First-principles data

We ran DFT (r2SCAN) on hexagonal ZnEuSi [P6₃/mmc] and found that its average Eu Bader charge is 1.35 e, its average Zn Bader charge is -0.27 e and its average Si Bader charge is -1.08 e.
When monoclinic CuSe₂Cl [P2₁/c] is calculated with r²SCAN+rVV10, the electric field gradient (EFG) Vzz at copper nuclei is 4.43 ×10²¹ V/m², the (Vxx − Vyy)/Vzz at the Cu site is 0.32, the Cu NQCC (absolute value) is 23.5 MHz, the highest-frequency Cu NQR line is 12.0 MHz, the electric field gradient (EFG) Vzz at chlorine nuclei is -6.97 ×10²¹ V/m² and the (Vxx − Vyy)/Vzz at the Cl site is 0.92.
When tetragonal SnFr₂Cl₄ [I4/mmm] is calculated with r²SCAN+rVV10, the energy above hull (E_hull) is 21 meV per atom, the theoretical density is 4.42 g/cm^3 and the ΔEf with SOC is -1.832 eV per atom.
When monoclinic SnKCsSe₂S [C2/m] is calculated with r²SCAN+rVV10, the average Bader volume of Cs is 39.9 Å^3, the average Bader volume of K is 22.9 Å^3, the average Bader volume of Sn is 20.3 Å^3, the average Bader volume of Se is 44.8 Å^3 and the average Bader volume of S is 36.5 Å^3.
When monoclinic PaSc₂Na₃Se₆ [C2/m] is calculated with DFT (r2SCAN), the atomic volume is 24.2 Å³ per atom.
We ran DFT (r2SCAN) on tetragonal ZnAg₅Sb [P4/mmm] and found that its DOS at the Fermi level is 0.36 per eV per atom.
When tetragonal Ga₃Pt₄TiSr₂ [P4̄m2] is calculated with DFT (r2SCAN), the first-neighbor distance r(Pt–Ga) is 2.55 Å, the first-neighbor distance r(Ti–Pt) is 2.60 Å and the first-neighbor distance r(Sr–Ga) is 3.23 Å.
We ran hybrid DFT (HSE06) on BaH4I2O10·2H2O [C2/c] and found that its theoretical minimum direct energy gap is 4.15 eV, its theoretical band-gap energy (incl. SOC) is 4.15 eV and its theoretical smallest same-k valence-to-conduction gap with SOC is 4.15 eV.
We ran DFT (r2SCAN) on tetragonal Co₂Na₅S₄Br [I4mm] and found that its magnetic moment is 0.00 μB/atom.
We ran hybrid DFT (HSE06) on triclinic Hf₂CuCs₃Te₁₀ [P1̄] and found that its theoretical bandgap energy is 1.75 eV.
We ran DFT (r2SCAN) on K2PtRh2O6 [C2/m] and found that its electron DOS mass mde is 4.3 m_e, its CB effective density of states at 300 K is 2.2e+20 per cm³, its energy separation between the two lowest conduction bands is 0.00 eV, its hole eff. mass is 7.0 m_e, its hole DOS mass mdh is 18 m_e and its effective DOS Nv (T = 300 K) is 2e+21 per cm³.
When hexagonal Bi₂KRbCs₄ [P6̄m2] is calculated with r²SCAN+rVV10 shifted to the HSE06 gap, the theoretical offset of the absorption onset above the band gap is 0.39 eV, the direct absorption edge (α = 10 μm⁻¹) is 1.53 eV, the α_dir(589 nm) is 17 per μm and the maximum theoretical PV efficiency for a 0.5-micrometer-thick absorber (direct absorption only) is 7.9 %.
When TlHgScBr6 [P312] is calculated with r²SCAN+rVV10, the first-neighbor distance r(Sc–Br) is 2.66 Å, the first-neighbor distance r(Hg–Br) is 2.81 Å and the first-neighbor distance r(Tl–Br) is 3.25 Å.
We ran DFT (r2SCAN) on low-temperature Sn₂Ni₃ and found that its C11 is 244 GPa, its C12 is 93.1 GPa, its C13 is 104 GPa, its C22 is 277 GPa, its C23 is 89.9 GPa and its C33 is 233 GPa.
When Ca4Mg3In [R-3m] is calculated with DFT (r2SCAN), the DOS at the Fermi level is 0.70 per eV per atom.
We ran hybrid DFT (HSE06) on Ni2GaTe3 [P-3m1] and found that its theoretical bandgap energy is 0.00 eV.